First-principles data

Crystal; Symmetry; Case; Functional; Remark; Result
Sr2Ca2Zn; I4/mmm; -; DFT-r2SCAN; -; "magnitude of e²qQ/h at the Ca site 0.696 MHz; max. NQR freq. (Ca) 0.149 MHz; principal EFG component Vzz at the Zn site 0.91 ×10²¹ V/m²; (Vxx − Vyy)/Vzz at the Zn site 0.22; magnitude of e²qQ/h at the Zn site 2.67 MHz; max. NQR freq. (Zn) 0.795 MHz"
R-3m GeSb2Te4(0001) on P-62m CaAgAs(10-10); -; -; r2SCAN+rVV10; -; "work of separation 0.75 J/m^2; shortest nearest-neighbor distance across the interface 3.11 Å"
CaBi2; Cmcm; -; r2SCAN+SOC; The undoped crystal's own electrons and holes change the coefficient by 10 μV/K or more up to 10²¹ per cm³ at 300 K, up to 10²¹ at 600 K and up to 10²¹ at 900 K, and the second set's often at heavier doping and lower temperature too. Those values, of which some even have their sign reversed, hang on the overlap, and on giving electrons and holes the same relaxation time. r2SCAN can close a real gap; undoped b-axis Seebeck coefficient at room temperature 13 uV/K
NaAlSi3O8; P-1; at 300 K; DFT-r2SCAN; -; frequency below which phonons contribute 50% of κL 143 1/cm